First-principles data

Calculations on Mg<sub>4</sub>CdHgCu<sub>2</sub>Se<sub>8</sub> in Pm, monoclinic with PET-MAD-S 1.6 (machine-learned potential) yield a G<sub>Hill</sub> of 15.46 GPa, a polycrystalline Young's modulus (Hill) of 42.02 GPa, a Voigt-Reuss-Hill Poisson ratio ν<sub>VRH</sub> of 0.359, a longitudinal sound velocity v<sub>l</sub> (polycrystalline) of 3.838 km s⁻¹, an isotropic aggregate V<sub>S</sub> of 1.799 km s⁻¹ and a Debye temperature (elastic) of 205.1 K.